{"formula": "monoclinic BiS2 (bismuth sulfide)", "sg": "C2/m", "case": "absolute temperature 300 K", "xc": "r²SCAN+rVV10", "median speed (heat carriers along the worst direction) [km/s]": 0.92, "median lifetime (heat carriers along the worst direction) [ps]": 18}
{"formula": "W2N", "sg": "P63/mmc", "case": "at 600 K", "xc": "r²SCAN", "median speed (heat carriers along the worst direction) [km/s]": 1.9, "median lifetime (heat carriers along the worst direction) [ps]": 26}
{"formula": "AuCrS4", "sg": "P2/m", "case": "at 300 K", "xc": "r²SCAN", "median speed (heat carriers along the best direction) [km/s]": 2.3, "median lifetime (heat carriers along the best direction) [ps]": 34}
{"formula": "TlCuPO4", "sg": "C2/c", "case": "at 300 K", "xc": "r²SCAN", "median speed (heat carriers along the worst direction) [km/s]": 1.1, "median lifetime (heat carriers along the worst direction) [ps]": 7.7}
{"formula": "tetragonal Mn2SrAsP", "sg": "I4mm", "case": "absolute temperature 300 K", "xc": "r²SCAN", "median speed (heat carriers along the worst direction) [km/s]": 1.9, "median lifetime (heat carriers along the worst direction) [ps]": 10}
{"formula": "monoclinic TiAsO4F", "sg": "C2/c", "case": "absolute temperature 600 K", "xc": "r²SCAN", "median speed (heat carriers along the worst direction) [km/s]": 1.7, "median lifetime (heat carriers along the worst direction) [ps]": 2.0}
{"formula": "monoclinic CuSeO4", "sg": "C2/c", "case": "absolute temperature 600 K", "xc": "r²SCAN", "median speed (heat carriers along the best direction) [km/s]": 2.4, "median lifetime (heat carriers along the best direction) [ps]": 5.2}
{"formula": "monoclinic FeTaTe3 (iron tantalum telluride)", "sg": "P2_1/m", "case": "absolute temperature 300 K", "xc": "r²SCAN+rVV10", "median speed (heat carriers along the best direction) [km/s]": 1.3, "median lifetime (heat carriers along the best direction) [ps]": 19}
{"formula": "1T-ZrS2", "sg": "P-3m1", "case": "absolute temperature 300 K", "xc": "r²SCAN+rVV10", "median speed (heat carriers along the best direction) [km/s]": 3.1, "median lifetime (heat carriers along the best direction) [ps]": 17}
{"formula": "rhombohedral CrSe2 (chromium selenide)", "sg": "R3m", "case": "absolute temperature 300 K", "xc": "r²SCAN+rVV10", "median speed (heat carriers along the best direction) [km/s]": 2.3, "median lifetime (heat carriers along the best direction) [ps]": 27}
{"formula": "trigonal HfVBr6 (hafnium vanadium bromide)", "sg": "P-31m", "case": "absolute temperature 600 K", "xc": "r²SCAN+U+rVV10", "median speed (heat carriers along the best direction) [km/s]": 2.6, "median lifetime (heat carriers along the best direction) [ps]": 4.7}
{"formula": "orthorhombic RbMgI3 (rubidium magnesium iodide)", "sg": "Pnma", "case": "absolute temperature 300 K", "xc": "r²SCAN+rVV10", "median speed (heat carriers along the worst direction) [km/s]": 1.2, "median lifetime (heat carriers along the worst direction) [ps]": 9.9}
{"formula": "BaLaCuS3", "sg": "Pnma", "case": "at 300 K", "xc": "r²SCAN+rVV10", "median speed (heat carriers along the best direction) [km/s]": 1.5, "median lifetime (heat carriers along the best direction) [ps]": 8.8}
{"formula": "monoclinic VS3 (vanadium sulfide)", "sg": "P2_1/m", "case": "absolute temperature 300 K", "xc": "r²SCAN+rVV10", "median speed (heat carriers along the worst direction) [km/s]": 1.7, "median lifetime (heat carriers along the worst direction) [ps]": 35}
{"formula": "rhombohedral GeSb2Te4", "sg": "R3m", "case": "absolute temperature 300 K", "xc": "r²SCAN+rVV10", "median speed (heat carriers along the best direction) [km/s]": 1.1, "median lifetime (heat carriers along the best direction) [ps]": 7.2}
{"formula": "hexagonal Mg2Co3O8 (magnesium cobalt oxide)", "sg": "P6_3mc", "case": "absolute temperature 300 K", "xc": "r²SCAN+U", "median speed (heat carriers along the worst direction) [km/s]": 2.7, "median lifetime (heat carriers along the worst direction) [ps]": 21}